Crystal  Space group  Case  Method  Energy relative to the unstrained cell [meV/atom]  Mean in-plane stress, positive in tension [GPa]
tetragonal Al<sub>2</sub>GaScN<sub>4</sub>  P-42m  +1.6% biaxial strain in the (001) plane  PET-MAD-S 1.6 (machine-learned potential)  3.976  3.338
27R-SiC  -  -1% biaxial strain in the (0001) plane  PET-OMat-S (machine-learned potential)  3.875  -6.052
SnGeSi2O8  Cmm2  -0.8% biaxial strain in the (100) plane  rigid-ion Morse (force field)  2.183  -4.592
hexagonal NbInC<sub>2</sub>  P6<sub>3</sub>mc  +2.4% biaxial strain in the (11-20) plane  PET-OMat-S (machine-learned potential)  11.58  4.898